At the rVV10 level, the (010) face of C3CrTaZr (Imm2, orthorhombic) (8.9 Å thick film) shows an E_vac − E_F of 4.1 eV.
At the HISS level, the (100) face of LaMgSn (P4/nmm, tetragonal) (9.2 Å thick film) shows a theoretical energy gap of 0.0 eV.